Computed values

Formula; Space group; Case; Method; Result; experiment
CoGaNi2; I4/mmm, tetragonal; -; r2SCAN; "density ρ 9.11 g cm⁻³; decomposition energy (negative if stable) 66 meV/atom; crystal binding energy relative to isolated atoms 4.40 eV atom⁻¹; D(EF) 0.37 per eV per atom"; -
ZnBe2S3; Cc; -; r2SCAN; "density ρ 3.11 g cm⁻³; decomposition energy (negative if stable) 17 meV/atom; crystal binding energy relative to isolated atoms 4.11 eV atom⁻¹"; -
Fe7InO28P8; P1, triclinic; -; r²SCAN+U; "density ρ 3.97 g cm⁻³; decomposition energy (negative if stable) 38 meV/atom"; -
Ta7W6Bi2; P4/mmm; -; r2SCAN; "density ρ 15.82 g cm⁻³; decomposition energy (negative if stable) 55 meV/atom; crystal binding energy relative to isolated atoms 7.24 eV atom⁻¹; D(EF) 0.65 per eV per atom"; -
O2Zr; P-62m, hexagonal; -; r2SCAN; "density ρ 6.83 g cm⁻³; crystal binding energy relative to isolated atoms 7.41 eV atom⁻¹"; O2Zr (phase not stated): density = 6.1 g/cm³ (ceramic, hot isostatically pressed), cohesive energy = 7.7 eV per atom (heat of atomization, solid oxide)
Cu16Gd7O32Zn; P1, triclinic; -; r²SCAN+U; "density ρ 7.28 g cm⁻³; decomposition energy (negative if stable) 24 meV/atom"; -
Ag2CsSSe3V; P1, triclinic; -; r2SCAN; "density ρ 4.26 g cm⁻³; decomposition energy (negative if stable) 12 meV/atom; crystal binding energy relative to isolated atoms 3.47 eV atom⁻¹"; -
AlCuNi2Pt9Zn3; Pmmm, orthorhombic; -; r2SCAN; "density ρ 16.03 g cm⁻³; decomposition energy (negative if stable) 33 meV/atom; crystal binding energy relative to isolated atoms 4.97 eV atom⁻¹; D(EF) 0.55 per eV per atom"; -
NiCu2Au5; P4/mmm; -; r2SCAN; "density ρ 16.02 g cm⁻³; decomposition energy (negative if stable) 36 meV/atom; crystal binding energy relative to isolated atoms 3.69 eV atom⁻¹; D(EF) 0.35 per eV per atom"; -
CLu2; P42/mnm, tetragonal; -; r²SCAN+D4; "density ρ 10.23 g cm⁻³; decomposition energy (negative if stable) 107 meV/atom; D(EF) 0.36 per eV per atom"; -
Cr7O12Rb3; C2/m, monoclinic; -; r2SCAN; "density ρ 5.16 g cm⁻³; decomposition energy (negative if stable) -2 meV/atom; crystal binding energy relative to isolated atoms 5.02 eV atom⁻¹"; -
S2Si; C2/c, monoclinic; -; r2SCAN; "density ρ 2.11 g cm⁻³; decomposition energy (negative if stable) 28 meV/atom; crystal binding energy relative to isolated atoms 4.26 eV atom⁻¹"; "S2Si (Ibam): cohesive energy = 4.21 eV per atom (heats of formation); S2Si (orthorhombic, Ibam): density = 2.02 g/cm³"
Zr9C2N4; P-3c1; -; r2SCAN; "density ρ 6.75 g cm⁻³; decomposition energy (negative if stable) 103 meV/atom; crystal binding energy relative to isolated atoms 7.00 eV atom⁻¹; D(EF) 0.72 per eV per atom"; -
CsCl-type LaZn; -; -; r2SCAN; "density ρ 6.42 g cm⁻³; decomposition energy (negative if stable) -8 meV/atom; crystal binding energy relative to isolated atoms 3.03 eV atom⁻¹; D(EF) 0.98 per eV per atom"; -
Si3P4; Pmn21; -; LAK; "density ρ 2.48 g cm⁻³; decomposition energy (negative if stable) 39 meV/atom"; -
B8HgTi5; P-6m2, hexagonal; -; r2SCAN; "density ρ 6.25 g cm⁻³; decomposition energy (negative if stable) 7 meV/atom; crystal binding energy relative to isolated atoms 6.21 eV atom⁻¹; D(EF) 0.16 per eV per atom"; -
1T-Te2Zr; -; -; r2SCAN; "density ρ 5.89 g cm⁻³; decomposition energy (negative if stable) -86 meV/atom; crystal binding energy relative to isolated atoms 4.48 eV atom⁻¹; D(EF) 0.14 per eV per atom"; density = 6.38 g/cm³, cohesive energy = 4.58 eV per atom (heats of formation)
O12W3Y2; P213, cubic; -; r2SCAN; "density ρ 4.04 g cm⁻³; decomposition energy (negative if stable) 21 meV/atom; crystal binding energy relative to isolated atoms 6.74 eV atom⁻¹"; O12W3Y2 (Pbcn): density = 4.4 g/cm³
Be5CuHf3; P-62m, hexagonal; -; r2SCAN; "density ρ 8.85 g cm⁻³; crystal binding energy relative to isolated atoms 4.84 eV atom⁻¹; D(EF) 0.385 per eV per atom"; -
Ni3Ga2Ge; P-3m1; -; r2SCAN; "density ρ 8.90 g cm⁻³; decomposition energy (negative if stable) 117 meV/atom; crystal binding energy relative to isolated atoms 4.16 eV atom⁻¹; D(EF) 0.32 per eV per atom"; -
Hg7Mg2S7Se2; Imm2, orthorhombic; -; r²SCAN+rVV10; "density ρ 6.63 g cm⁻³; decomposition energy (negative if stable) 53 meV/atom; crystal binding energy relative to isolated atoms 2.50 eV atom⁻¹"; -
AlCa15In31MgO64; R3m, rhombohedral; -; r2SCAN; "density ρ 5.52 g cm⁻³; decomposition energy (negative if stable) 29 meV/atom; crystal binding energy relative to isolated atoms 4.86 eV atom⁻¹"; -
TlAgHg2S4; Pmn21; -; r²SCAN+rVV10; "density ρ 6.86 g cm⁻³; decomposition energy (negative if stable) 38 meV/atom; crystal binding energy relative to isolated atoms 2.61 eV atom⁻¹"; -
HgTe; Pmma, orthorhombic; -; r2SCAN; "density ρ 7.57 g cm⁻³; decomposition energy (negative if stable) 66 meV/atom; crystal binding energy relative to isolated atoms 1.50 eV atom⁻¹; D(EF) 0.01 per eV per atom"; "HgTe (F-43m): cohesive energy = 295 kJ/mol (heats of formation); HgTe (coloradoite, F-43m): density = 8.0855 g/cm³ (X-ray)"
AuInO2; C2/m; -; r2SCAN; "density ρ 9.66 g cm⁻³; crystal binding energy relative to isolated atoms 4.04 eV atom⁻¹"; -
HO3Sb; P-1, triclinic; -; r²SCAN+D4; density ρ 5.04 g cm⁻³; -
Ag2HfO6Te; P-31c, trigonal; -; r2SCAN; "density ρ 7.42 g cm⁻³; decomposition energy (negative if stable) 62 meV/atom; crystal binding energy relative to isolated atoms 4.70 eV atom⁻¹"; -
GeO6Si2; C2/c, monoclinic; -; r2SCAN; "density ρ 2.97 g cm⁻³; decomposition energy (negative if stable) 42 meV/atom; crystal binding energy relative to isolated atoms 5.94 eV atom⁻¹"; -
In5KRh4; P4/nmm, tetragonal; -; r²SCAN+rVV10; "density ρ 7.52 g cm⁻³; crystal binding energy relative to isolated atoms 4.14 eV atom⁻¹; D(EF) 0.371 per eV per atom"; -
BFHO4V; P212121, orthorhombic; -; r²SCAN+U+rVV10; "density ρ 2.96 g cm⁻³; decomposition energy (negative if stable) 62 meV/atom"; -
cubic CaGeO3 perovskite; Pm-3m; -; r²SCAN+rVV10; "density ρ 5.17 g cm⁻³; decomposition energy (negative if stable) 94 meV/atom; crystal binding energy relative to isolated atoms 5.47 eV atom⁻¹"; CaGeO3 (perovskite, Pnma): density = 5.17 g/cm³
Pb9Bi8Te9; Amm2; no spin; r²SCAN+rVV10; "density ρ 8.67 g cm⁻³; crystal binding energy relative to isolated atoms 3.04 eV atom⁻¹"; -